DFT results

Q: What does ωB97X-D3(BJ) give for gaseous WF3Cl (name: chlorotrifluorotungsten) (remark: a ground state's spin is unsure)?
A: The ZPE is 0.211 eV, the harmonic wavenumber of the lowest-frequency vibration is 98 1/cm and the highest vibrational frequency in the harmonic approximation is 726 1/cm.

Task: estimate the ωB97X-D3(BJ) result for gaseous Pd(allyl) (name: (allyl)palladium).
Answer: ZPE 1.873 eV

Q: What does ωB97X-D3(BJ) give for gaseous MnCl(CO)4⁻ (doublet, anion of: tetracarbonylchloromanganese)?
A: The ZPE is 0.942 eV.

Q: What does ωB97X-D3(BJ) give for gaseous Ir(C5Me5)(CO)⁻ (doublet, anion of: carbonyl(pentamethylcyclopentadienyl)iridium)?
A: The ZPE is 6.248 eV.

Q: What does ωB97X-D3(BJ) give for gaseous SeI⁺ (triplet, cation of: selenium monoiodide)?
A: The ZPE is 0.021 eV and the ωe is 347 1/cm.

Task: estimate the ωB97X-D3(BJ) result for gaseous AlCl2(OCH2CF3) (name: dichloro(2,2,2-trifluoroethoxo)aluminium).
Answer: ZPE 1.406 eV

Task: estimate the ωB97X-D3(BJ) result for gaseous MnBr⁺ (sextet, cation of: manganese monobromide).
Answer: ZPE 0.023 eV and ωe 371 1/cm

Q: What does ωB97X-D3(BJ) give for gaseous SiMe2(SH) (name: dimethyl(sulfanyl)silicon)?
A: The ZPE is 2.278 eV.